{"compound": "cubic perovskite BaNpO3", "method": "PBEsol+SOC", "remark": "doubtful", "calculated E_gap [eV]": 0.00}